DFT results

Formula  System  Theory  Remark  Activation energy of non-dissociative desorption at 250 °C (Arrhenius) [eV]  log10 of the molecular desorption rate constant in s⁻¹ at 150 °C  log10 of the molecular desorption rate constant in s⁻¹ at 250 °C  log10 of the molecular desorption rate constant in s⁻¹ at 350 °C
amorphous HfO2 with 6.7×10¹⁴ OH/cm²  trimethylindium adsorbed on a full inhibitor layer of aniline (bound by aniline + OH* → C6H6N* + H2O; 4.2 per nm²), less one molecule per cell,, 1.19 nm² supercell  transition-state theory on rev-vdW-DF2//r2SCAN+rVV10  not checked against measurements; one patch of a glass that a learned potential made; with estimated vibrations  0.51  10.2  11.4  12.2